Calculated properties

Within r²SCAN+rVV10, Na3VS4 (I-43m) (species: S) is found to have a ΔE_rxn for S(s) loss of 0.78 eV per S atom and a mass fraction released as S in the first step of 12.9 %.